{"compound": "Ca2Pd9Sb4", "space_group": "P-3m1, No. 164", "system": "neutral Ca vacancy defect, 45-atom host supercell", "method": "HSE06", "DOS near EF (about ±0.4 eV) [states/eV per atom]": 0.370}
{"compound": "MgCdZn6S8", "space_group": "P-42m, No. 111", "system": "In incorporated on the Zn sublattice (site 1 of 3), 1-in-12 replacement", "method": "r²SCAN", "length of lattice vector a [Å]": 5.528, "cell parameter along the c axis [Å]": 11.09, "avg. dopant–NN distance (4 neighbors) [Å]": 2.628, "change in average atomic volume [%]": 2.750}
{"compound": "YLuSc2O6", "space_group": "R3, No. 146", "method": "HSE06", "calculated widest band gap in the vicinity of the Fermi level [eV]": 6.314, "calculated energy gap between occupied and unoccupied states [eV]": 6.314}
{"compound": "Sr2ZnPAs", "space_group": "P2_1/m, No. 11", "system": "(100) facet, thickness t = 14.1 Å", "method": "PBEsol+D3(BJ)", "remark": "doubtful: it includes the strain energy of another functional's geometry", "specific surface energy [J/m^2]": 0.72}
{"compound": "V4WIr5", "space_group": "P4/mmm", "system": "(110) surface, 7.7 Å film", "method": "PBEsol", "work function [eV]": 4.93}
{"compound": "SnGe2Si4", "space_group": "C2, No. 5", "system": "B incorporated on the Si sublattice (site 2 of 8), 1-in-16 replacement", "method": "HSE06", "substitution energy E_sub [eV]": 1.16}
{"compound": "MnNiV2O7", "space_group": "C2, No. 5", "method": "r2SCAN+rVV10", "remark": "not the ground state", "me* [m₀]": 2.46}
{"compound": "ordered Mg2In2.5Ga0.5", "system": "(001) slab, thickness: approx. 14 Å, indexing: ordered cell, substitution: Pb for outermost In", "method": "PBEsol", "DOS near EF (about ±0.2 eV) [states/eV per atom]": 0.450}
{"compound": "Cr5Fe3", "space_group": "Cmmm, No. 65", "method": "PBEsol", "DOS near EF (about ±0.2 eV) [states/eV per atom]": 0.786, "spin polarization P close to the Fermi level [%]": 13.31, "G_VRH [GPa]": 122.6, "VRH Young's modulus [GPa]": 317.0, "maximum atom-resolved spin moment [μB]": 2.290, "Voigt-Reuss-Hill Poisson ratio ν_VRH": 0.293}
{"compound": "Li2SeI6", "space_group": "R-3, No. 148", "system": "atomically thin sheet, 3 ML", "method": "HISS+SOC", "calculated VBM–CBM gap [eV]": 2.45}
{"compound": "Ni2AuIn", "space_group": "P6mm, No. 183", "system": "(10-10) facet, thickness t = 14.6 Å", "method": "HSEsol", "remark": "doubtful: it includes the strain energy of another functional's geometry", "specific surface energy [J/m^2]": 1.27}
{"compound": "Ba3IrO6", "system": "(010) film, about 12 Å thick (on the ordered crystal's own axes), with S for the outermost O", "method": "r²SCAN", "DOS near EF (about ±0.2 eV) [states/eV per atom]": 0.294, "spin polarization P close to the Fermi level [%]": -99.92, "maximum atom-resolved spin moment [μB]": 1.229}
{"compound": "MgNb2Ir3", "space_group": "P4/mmm, No. 123", "system": "(110) facet, thickness t = 6.2 Å", "method": "r2SCAN+SOC", "remark": "doubtful: it includes the strain energy of another functional's geometry", "specific surface energy [J/m^2]": 2.30}
{"compound": "InGa3Al4SbAs7", "space_group": "P1, No. 1", "method": "HSE06", "V/N [A^3/atom]": 24.3}
{"compound": "ordered Ba0.75Ca0.25Te", "space_group": "P2/c, No. 13", "system": "neutral Ba vacancy defect (site 2 of 3), 32-atom host supercell", "method": "r2SCAN+D4", "remark": "doubtful: the moment doesn't fit the electron count, so bands are partly filled on this k-mesh", "calculated widest band gap in the vicinity of the Fermi level [eV]": 1.957, "calculated energy gap between occupied and unoccupied states [eV]": 0.000}
{"compound": "Cu2SiS2Se", "space_group": "Imm2, No. 44", "system": "(010) facet, thickness t = 5.5 Å", "method": "HSE06", "calculated VBM–CBM gap [eV]": 1.68}
{"compound": "LiCdPSe4", "space_group": "I-4, No. 82", "system": "(100) facet, thickness t = 6.2 Å", "method": "HISS+SOC", "calculated VBM–CBM gap [eV]": 3.43}
{"compound": "CrIr2Rh", "space_group": "P4/mmm, No. 123", "system": "neutral Rh vacancy defect, 32-atom host supercell", "method": "AM05", "DOS near EF (about ±0.4 eV) [states/eV per atom]": 0.951, "spin polarization P close to the Fermi level [%]": 34.25, "maximum atom-resolved spin moment [μB]": 1.791}
{"compound": "Cr3PtAu4", "space_group": "Cmmm", "method": "PBEsol", "remark": "not the ground state; doubtful: it relaxed to a cell whose proportions differ from the given one's by over 8%", "DOS near EF (about ±0.4 eV) [states/eV per atom]": 0.967, "spin polarization P close to the Fermi level [%]": 50.78, "G_VRH [GPa]": 39.59, "VRH Young's modulus [GPa]": 109.2, "largest normal-mode wavenumber at the simulation cell's Brillouin-zone center [cm-1]": 236.8, "maximum atom-resolved spin moment [μB]": 3.553}
{"compound": "K2CaSn2S4", "space_group": "C2/m", "system": "(100) surface, 19.5 Å film", "method": "PET-OMAD-S (machine-learned potential)", "specific surface energy [J/m^2]": 0.33}
{"compound": "AgCu2SbTe4", "space_group": "I-42m, No. 121", "method": "r²SCAN", "length of lattice vector a [Å]": 6.223, "cell parameter along the c axis [Å]": 12.21}
{"compound": "Pt2Ag", "space_group": "P3", "method": "r²SCAN", "DOS near EF (about ±0.4 eV) [states/eV per atom]": 0.772}
{"compound": "Hf5Zr2N7", "space_group": "I4/mmm, No. 139", "system": "Pb incorporated on the Hf sublattice (site 1 of 3), doped with 10% lead", "method": "r²SCAN", "DOS near EF (about ±0.4 eV) [states/eV per atom]": 0.300}
{"compound": "ordered WGe0.8Si1.2", "space_group": "I4mm, No. 107", "system": "Bi incorporated on the Ge sublattice (site 3 of 4), doped with 25% bismuth", "method": "PBEsol", "DOS near EF (about ±0.4 eV) [states/eV per atom]": 0.407}